Simulation summary

gaseous ScCl3(py), name: trichloro(pyridine)scandium by ωB97M-V without VV10//ωB97X-D3(BJ) (remark: not checked against measurements) → mean static electronic polarizability 20.6 Å³